{"compound": "sphalerite zinc selenide", "method": "B3LYP", "static dielectric constant": 10, "experiment": "static permittivity 9.2 (zincblende)"}
{"compound": "BiTeI", "space_group": "P3m1", "method": "PBE0", "static dielectric constant": 25}
{"compound": "fluorite calcium fluoride", "method": "r²SCAN0", "static dielectric constant": 7, "experiment": "static permittivity 6.8 (fluorite, 298 K, colourless)"}
{"compound": "ZrSe3 (zirconium triselenide)", "space_group": "No. 11", "method": "r²SCAN+rVV10", "static dielectric constant": 12}
{"compound": "BaNd2Ti3O10", "space_group": "P21/m", "method": "r²SCAN+D4", "remark": "it relaxed far from the starting structure", "static dielectric constant": 74, "experiment": "BaNd2Ti3O10 (phase not stated): static permittivity 60 (ceramic, at 4.2 GHz)"}
{"compound": "trirutile-type magnesium tantalate", "method": "r²SCAN0", "static dielectric constant": 28, "experiment": "static permittivity 30.3 (ceramic, at microwave frequencies)"}
{"compound": "BaY2ZnO5", "space_group": "No. 62", "method": "r²SCANh", "static dielectric constant": 19, "experiment": "static permittivity 15.4 (ceramic, microwave frequency)"}
{"compound": "rock-salt strontium oxide", "space_group": "No. 225", "method": "r²SCAN", "static dielectric constant": 17, "experiment": "static permittivity 13.3 (cubic)"}